{"formula": "amorphous InGaZnO4", "case": "O atom (neighbours Zn at 1.86 Å (which has 3 O), Ga at 1.87 Å (4 O), Ga at 1.91 Å (4 O); 2.46 Å from the defect) at an O vacancy (charge 0; the missing O was bonded to 2 Ga and 2 Zn; nearest metals Ga at 1.4 Å, Zn at 1.6 Å, Zn at 2.3 Å, Ga at 2.4 Å and Zn at 3.5 Å)", "xc": "DFT (r2SCAN)", "remark": "not checked against measurements; a learned potential made the glass; with the core hole its sign may differ", "initial-state oxygen 1s core-electron binding energy minus its mean value in the film without defects [eV]": 0.87, "initial-state oxygen 1s core-electron binding energy minus that of the same atom without the defect [eV]": 0.63}